Simulation summary

Within r2SCAN (VASP, relaxed, cutoff ev: 450, datasets: semicore), S for Si in the film (site 8, with 5 Ti and 4 Si as neighbours) at a contact of amorphous Ti0.50Si0.50 on Si, wide sample 10 is found to have a segregation energy ΔE<sub>seg</sub> vs. bulk of -1.58 eV, a change in electron barrier height (ΔΦ<sub>B</sub>,n) of 0.008 eV and a dopant-induced volume change of 1.42 Å³.
Within HSE06 (our DFT code, unrelaxed, k points: 2), the B-for-Si substitution at plane 2, site 2 (4-fold coordinated by Si) in a-Ni<sub>0.50</sub>Si<sub>0.50</sub>-on-Si contact sample 3 is found to have a segregation energy ΔE<sub>seg</sub> vs. bulk of -0.3 eV and a change in electron barrier height (ΔΦ<sub>B</sub>,n) of 0.404 eV.
a (10-12) grain boundary in Ru with C for its roomy atom, in a 2-fold cell was studied in r2SCAN (CP2K, on a learned potential's structure, mesh ang: 28, transmission mesh ang: 130), where its area-specific resistance equals 0.721 fΩ m².
the Cu Σ9(114) GB with interstitial O at site 1 was studied in PET-MAD (a learned potential, relaxed ang: 6.5), where its segregation energy normalized by the number of defects equals -0.64 eV, its grain boundary formation energy equals 0.31 J m-2 and its GB excess volume equals 0.460 Å.
oxygen on +3%-strained Co_ML/Cu(111) was studied in r2SCAN (our DFT code), where its E<sub>ads</sub>(O) at 1/4 ML equals -3.40 eV.
oxygen on a monolayer of Ni on Co(0001) at +1% strain was studied in the mean of r2SCAN and BEEF-vdW, where its E<sub>ads</sub>(O) at 1/4 ML equals -2.18 eV, its change in work function at a coverage of 1/4 monolayer equals 1 eV and its swap energy of the two topmost layers of the oxygen-covered surface equals -0.11 eV atom⁻¹.
Within BEEF-vdW (VASP), the O/Ti(0001) system after a total O<sub>2</sub> exposure of 1.32 L at T = 350 K is found to have a differential E<sub>ads</sub>(O) at final coverage of -5.60 eV and an average adsorption energy per O atom of -5.76 eV.
P for Si in the film (site 7, with 7 Ti and 2 Si as neighbours) at a contact of amorphous Ti0.50Si0.50 on Si, sample 17 was studied in r2SCAN meta-GGA, where its dopant-induced volume change equals 1.04 Å³, its residual energy (dopant removed) equals 6e-05 eV and its unrecovered volume change after removing the dopant (magnitude) equals 0.21 Å³.